First-principles data

| Compound | Space group | Case | Theory | Calculated energy gap [eV] |
|---|---|---|---|---|
| Ta2Sn2S7Se | P3m1 | at 1 GPa | HISS | 0.00 |
| SiI3At | Pmn21 | at 6 GPa | DSH | 2.30 |